{"compound": "Nb₃TaCO₃", "space_group": "#160", "method": "MACE-MPA-0 (machine-learned potential)", "lowest optical phonon at the zone centre (negative if imaginary) [cm⁻¹]": 58.18}
{"compound": "InGa3Te4", "space_group": "P3m1", "method": "PET-OMat-S+D3(BJ) (machine-learned potential)", "lowest optical phonon at the zone centre (negative if imaginary) [cm⁻¹]": 19.96}
{"compound": "AlScO₃", "space_group": "#167", "method": "PBE", "lowest optical phonon at the zone centre (negative if imaginary) [cm⁻¹]": -203.7}
{"compound": "ordered Ge₀.₂₅Si₀.₇₅", "space_group": "#156", "system": "ε_biax = -2% in the (101̄0) plane", "method": "Tersoff (force field)", "lowest optical phonon at the zone centre (negative if imaginary) [cm⁻¹]": 138.4}
{"compound": "ordered Ge₀.₂₅Si₀.₇₅O₂", "space_group": "#47", "system": "[001], [100] shear strain component = +0.75%", "method": "rigid-ion Morse (force field)", "lowest optical phonon at the zone centre (negative if imaginary) [cm⁻¹]": 160.0}
{"compound": "Ge₂SiC", "space_group": "#25", "system": "-1% [010] uniaxial strain", "method": "PET-MAD-S 1.6 (machine-learned potential)", "remark": "doubtful: it relaxed to a cell whose proportions differ from the given one's by over 8%", "lowest optical phonon at the zone centre (negative if imaginary) [cm⁻¹]": 145.8}
{"compound": "Zr₂Pb₂P₃Cl₃", "space_group": "#187", "method": "PET-MAD-S 1.6 (machine-learned potential)", "lowest optical phonon at the zone centre (negative if imaginary) [cm⁻¹]": -54.33}
{"compound": "AlY₇N₈", "space_group": "#8", "method": "MACE-MPA-0+D3(BJ) (machine-learned potential)", "lowest optical phonon at the zone centre (negative if imaginary) [cm⁻¹]": 69.73}
{"compound": "GaSc₂N₃", "space_group": "#71", "system": "in the unit cell of Sc₂AlN₃", "method": "PBEsol", "remark": "doubtful", "lowest optical phonon at the zone centre (negative if imaginary) [cm⁻¹]": 138.6}
{"compound": "ordered InSb₀.₂₅As₀.₇₅", "space_group": "#215", "method": "RPBE", "remark": "doubtful", "lowest optical phonon at the zone centre (negative if imaginary) [cm⁻¹]": 47.42}
{"compound": "rock-salt HfC", "system": "ε_biax = -1% in the (001) plane", "method": "SevenNet-0 (machine-learned potential)", "lowest optical phonon at the zone centre (negative if imaginary) [cm⁻¹]": 347.2}
{"compound": "TiPbLa₂O₆", "space_group": "#148", "method": "PBEsol", "lowest optical phonon at the zone centre (negative if imaginary) [cm⁻¹]": 76.34, "mean electronic relative permittivity": 6.366, "long-wavelength refractive index (mean over directions)": 2.523, "birefringence (extraordinary less ordinary index)": -0.087}
{"compound": "B2 InPd", "system": "-1% [001] uniaxial strain", "method": "PET-MAD-S 1.6 (machine-learned potential)", "lowest optical phonon at the zone centre (negative if imaginary) [cm⁻¹]": 131.7}
{"compound": "hexagonal diamond Si", "space_group": "P63/mmc", "system": "+2.4% uniaxial strain along [1-100], other dimensions held", "method": "modified Tersoff (force field)", "lowest optical phonon at the zone centre (negative if imaginary) [cm⁻¹]": 184.2}
{"compound": "InGaAlN3", "space_group": "Cc", "method": "PET-OMAD-S (machine-learned potential)", "lowest optical phonon at the zone centre (negative if imaginary) [cm⁻¹]": 115.5}
{"compound": "ordered Hf₀.₂₅Zr₀.₂₅Ti₀.₅N", "space_group": "#47", "method": "PBEsol", "lowest optical phonon at the zone centre (negative if imaginary) [cm⁻¹]": 119.1}
{"compound": "MnFe2NiGe2", "space_group": "P3m1", "method": "MACE-MPA-0 (machine-learned potential)", "lowest optical phonon at the zone centre (negative if imaginary) [cm⁻¹]": 93.37}
{"compound": "ordered Mg₀.₅Zn₀.₅O", "space_group": "#156", "method": "PBEsol", "lowest optical phonon at the zone centre (negative if imaginary) [cm⁻¹]": 130.8, "mean electronic relative permittivity": 3.804, "long-wavelength refractive index (mean over directions)": 1.950}
{"compound": "ordered Sn₀.₂₅Si₀.₅Ge₀.₂₅O₂", "space_group": "#5", "system": "+3.6% [010] uniaxial strain", "method": "PET-OMat-S (machine-learned potential)", "lowest optical phonon at the zone centre (negative if imaginary) [cm⁻¹]": 70.31}
{"compound": "Al₂InScO₆", "space_group": "#146", "method": "SevenNet-0 (machine-learned potential)", "lowest optical phonon at the zone centre (negative if imaginary) [cm⁻¹]": 160.2}
{"compound": "ordered Sn₀.₅Ge₂Si₀.₅N₄", "space_group": "#160", "method": "PBEsol", "lowest optical phonon at the zone centre (negative if imaginary) [cm⁻¹]": 149.0, "mean electronic relative permittivity": 6.931, "long-wavelength refractive index (mean over directions)": 2.633}
{"compound": "MoS₂", "system": "free-standing 2D crystal, εyy = +1.6%, other strain components zero, y in-plane and ⊥ shortest lattice vector", "method": "PET-OMAD-S (machine-learned potential)", "lowest optical phonon at the zone centre (negative if imaginary) [cm⁻¹]": 259.7}
{"compound": "Ga₂AgAu", "space_group": "#225", "method": "PBE", "lowest optical phonon at the zone centre (negative if imaginary) [cm⁻¹]": 63.02}
{"compound": "rutile HfO₂", "method": "PBEsol", "lowest optical phonon at the zone centre (negative if imaginary) [cm⁻¹]": 96.41}
{"compound": "Ni3Sb", "space_group": "Pm-3m", "method": "r2SCAN", "lowest optical phonon at the zone centre (negative if imaginary) [cm⁻¹]": 146.8}
{"compound": "ZnMn₃SSe₃", "space_group": "#6", "method": "PET-OMat-S (machine-learned potential)", "lowest optical phonon at the zone centre (negative if imaginary) [cm⁻¹]": 46.13}
{"compound": "ordered Sr₀.₅Ca₀.₅SnO₃", "space_group": "#44", "method": "rigid-ion Morse (force field)", "lowest optical phonon at the zone centre (negative if imaginary) [cm⁻¹]": 56.32}
{"compound": "Li₈GeO₆", "space_group": "#148", "method": "PBEsol", "lowest optical phonon at the zone centre (negative if imaginary) [cm⁻¹]": 204.6, "mean electronic relative permittivity": 3.296, "long-wavelength refractive index (mean over directions)": 1.815, "birefringence (extraordinary less ordinary index)": 0.019}
{"compound": "YCa", "space_group": "#221", "system": "-3% [110] uniaxial strain", "method": "PET-MAD-S 1.6 (machine-learned potential)", "lowest optical phonon at the zone centre (negative if imaginary) [cm⁻¹]": 169.6}
{"compound": "ordered AlP₀.₅As₀.₅", "space_group": "#160", "system": "+1% equibiaxial strain in (0001), other strain components zero", "method": "PBEsol", "lowest optical phonon at the zone centre (negative if imaginary) [cm⁻¹]": 87.36, "mean electronic relative permittivity": 8.979}
{"compound": "Co₂IrNb", "space_group": "#123", "method": "r2SCAN", "lowest optical phonon at the zone centre (negative if imaginary) [cm⁻¹]": 151.8}
{"compound": "TaSe₂", "system": "free-standing 2D crystal, in-plane strain: -2%, biaxial", "method": "PET-OMat-S (machine-learned potential)", "lowest optical phonon at the zone centre (negative if imaginary) [cm⁻¹]": 138.9}